Computed values

compound; case; functional; remark; initial-state chemical shift of the O 1s binding energy from its mean in the defect-free film [eV]; O 1s binding energy shift in the initial-state approximation, relative to the same atom without the defect [eV]
InGaZnO4 (amorphous, low density, 5.24 g/cm³); "O atom (bonded to 1 In, 1 Ga and 1 Zn; 3.20 Å from the defect) at interstitial H (charge -1; as a hydroxyl; nearest metals Zn at 2.4 Å, In at 2.6 Å, In at 3.0 Å, Ga at 3.2 Å and Ga at 3.2 Å)"; r²SCAN; "not checked against measurements; a learned potential made the glass; metals trap two of the electrons, and in HSE06 such forms are almost never as stable as charge +1; includes a lasting rearrangement of the glass; without the cell's charged background, about 0.2 eV higher per unit of positive charge; with the core hole its sign may differ"; -0.07; 0.08